First-principles data

Ge dangling-bond defect of the Ge_2O≡Ge type near the interface of GeO2 on Ge(001), 0.8 Å from interface 1 on the Ge side by TASK (remark: one site in one model; the same calculation in HSE06 failed its lab check on Si and SiC) => 0/-1 trap level above the germanium valence band edge 0.22 eV
a Ge dangling bond (backed by three Ge) near the interface of HfO2 on Ge(001), 0.4 Å into the Ge from interface 1, the upper (001) face of Ge against HfO2 by TASK (remark: one site in one model; the same calculation in HSE06 failed its lab check on Si and SiC) => 0/-1 trap level above the germanium valence band edge 0.07 eV
interstitial H near the interface of pseudomorphic Ge on Si(001), 2.7 Å into the Si from interface 1, bonded to 1 Ge + 1 Si at charge +1, bonded to 1 Si at charge -1 by r²SCAN (remark: one site in one model; one charge is only metastable; the same calculation in HSE06 missed its lab check) => 0/-1 trap level above the germanium valence band edge -0.60 eV
Ge dangling-bond defect of the Ge_2O≡Ge type near the interface of Al2O3 on Ge(001), depth 0.2 Å in the Ge, lower (001) face against Al2O3, interface 2 by r²SCAN (remark: one site in one model; the same calculation in HSE06 failed its lab check on Si and SiC) => +1/-1 trap level above the germanium valence band edge 0.00 eV